DFT results

We ran r2SCAN+rVV10 on AgBiSnSe3 (P21/m, no. 11) and found that its enthalpy of formation is -0.3 eV atom⁻¹.
We ran r2SCAN on Ca2Pd4ZnSi3 (P-4m2, no. 115) and found that its enthalpy of formation is -0.8 eV atom⁻¹.
We ran r2SCAN on Ti3CrRu4 (P4/mmm) and found that its enthalpy of formation is -0.6 eV atom⁻¹.
When GdPd3As2 (C2/m) is calculated with r2SCAN, the enthalpy of formation is -0.8 eV atom⁻¹.
We ran r2SCAN on LaCuSi (P4/nmm, no. 129) and found that its enthalpy of formation is -0.6 eV atom⁻¹.
We ran r2SCAN on Pd3Sn2Se2 (R-3m, no. 166) and found that its enthalpy of formation is -0.4 eV atom⁻¹.
When ordered SrMg0.75Zn0.25 (P4/mmm, no. 123) is calculated with r2SCAN, the enthalpy of formation is -0.1 eV atom⁻¹.
When ZnC4N4H2S6 (Pbcn, no. 60) is calculated with r2SCAN+rVV10, the enthalpy of formation is 0.1 eV atom⁻¹.
We ran r2SCAN on KCeVO5 (C2/c, no. 15) and found that its enthalpy of formation is -2.9 eV atom⁻¹.
When ErOsB2 (Pnma) is calculated with r2SCAN, the enthalpy of formation is -0.7 eV atom⁻¹.
We ran r2SCAN on SrCu4Al8 (I4/mmm, no. 139) and found that its enthalpy of formation is -0.3 eV atom⁻¹.
When Pd2Pt5Sn (Pbam, no. 55) is calculated with r2SCAN, the enthalpy of formation is -0.2 eV atom⁻¹.
When Ti2Mo3Si4 (Pnma) is calculated with r2SCAN, the enthalpy of formation is -0.6 eV atom⁻¹.
We ran r2SCAN on ordered Sr0.5Ca0.5CdF4 (I-4m2, no. 119) and found that its enthalpy of formation is -3.4 eV atom⁻¹.
We ran r2SCAN+rVV10 on Sb2TeBr (R-3m, no. 166) and found that its enthalpy of formation is -0.3 eV atom⁻¹.
We ran r2SCAN+U on Rb3CaNi2F9 (P-3m1, no. 164) and found that its enthalpy of formation is -3.0 eV atom⁻¹.
When RhNb3Te6 (P6322, no. 182) is calculated with r2SCAN, the enthalpy of formation is -0.5 eV atom⁻¹.
When Ti2Zn3Ga (Pmm2, no. 25) is calculated with r2SCAN, the enthalpy of formation is -0.3 eV atom⁻¹.
When C12H14N4NiO6 (P-1, no. 2) is calculated with r2SCAN+rVV10, the enthalpy of formation is -0.4 eV atom⁻¹.
We ran r2SCAN on SrCa10Mg2 (Fmmm, no. 69) and found that its enthalpy of formation is 0.0 eV atom⁻¹.
When MgNiPdSn (F-43m, no. 216) is calculated with r2SCAN, the enthalpy of formation is -0.4 eV atom⁻¹.
When KNaRuF6 (P-31c) is calculated with r2SCAN, the enthalpy of formation is -2.5 eV atom⁻¹.
When La4AuGa (P21/m, no. 11) is calculated with r2SCAN, the enthalpy of formation is -0.5 eV atom⁻¹.
We ran r2SCAN+rVV10 on Rb2K2ZnSb2 (R-3m, no. 166) and found that its enthalpy of formation is -0.5 eV atom⁻¹.
When CsPu(SO4)2 (P-1) is calculated with r2SCAN, the enthalpy of formation is -2.2 eV atom⁻¹.
We ran r2SCAN on Sr3Pd7In2 (R-3m, no. 166) and found that its enthalpy of formation is -0.7 eV atom⁻¹.
When Ba3PdAu (Amm2, no. 38) is calculated with r2SCAN, the enthalpy of formation is -0.5 eV atom⁻¹.
We ran r2SCAN on Ca3MgO (Pm-3m, no. 221) and found that its enthalpy of formation is -1.2 eV atom⁻¹.
We ran r2SCAN+rVV10 on C13H8I2O (Ccc2, no. 37) and found that its enthalpy of formation is 0.0 eV atom⁻¹.
When SrAuSn2 (P21/m, no. 11) is calculated with r2SCAN, the enthalpy of formation is -0.6 eV atom⁻¹.
When SnSbO4 (I41md) is calculated with r2SCAN, the enthalpy of formation is -1.5 eV atom⁻¹.
We ran r2SCAN+rVV10 on C15H17BrO3S (P-1, no. 2) and found that its enthalpy of formation is -0.2 eV atom⁻¹.